First-principles data

formula, space group, system, functional, result
L12 PtCu3, -, at 2.5 gigapascals, MEAM (force field), volume 12.5 Å³ per atom
CdMnTe2, Pm, -, PET-OMat-S (machine-learned potential), formation energy -0.28 eV per atom